Calculations on LuGaO3 [Imma] with SevenNet-0+D3(BJ) (machine-learned potential) (remark: without LO-TO splitting) yield a highest-frequency Γ mode without LO–TO splitting of 683 cm-1.
With r2SCAN+rVV10, we obtain for WTi2Se6 [P-6m2] a density of states within about 0.2 eV of the Fermi energy of 0.250 states/eV per atom.
Calculations on chalcopyrite MgGeP2 (under an applied pressure of 6 GPa) with DD-RSH-CAM yield a computed direct gap Eg,dir of 1.870 eV. In experiments on MgGeP2 (sphalerite, F-43m) at ambient pressure, the band gap is 2.0 eV.
With r²SCAN, we obtain for Co2NiPtAl4 [Pmm2] (remark: doubtful) an E_form of -0.69 eV atom⁻¹.
With HSE, we obtain for CdHg2S3 [Cc] a computed energy band gap of 0.95 eV.
With HSE, we obtain for Hf3Fe4Al [R-3m] an E_form of 0.10 eV atom⁻¹.
Calculations on Co2Pd2Fe [I4mm] with GGA-PBEsol (remark: without LO-TO splitting) yield a highest-frequency Γ mode without LO–TO splitting of 265 cm-1.
With r²SCAN, we obtain for La2LuNiAl3Ge2 [Amm2] (+3% strain applied along the [010] axis) a density of states within about 0.2 eV of the Fermi energy of 0.467 states/eV per atom, an energy relative to the unstrained structure of 2.253 meV per atom and a tension-positive uniaxial stress of 1.314 GPa.